{"compound": "Ni2Fe2Co2Pd", "space_group": "Cm", "system": "R3m order with 0% unlike pairs", "method": "HSEsol", "remark": "doubtful: it includes the strain energy of another functional's geometry", "energy relative to the Pm ordering with 46% unlike pairs [meV per atom]": 52.71}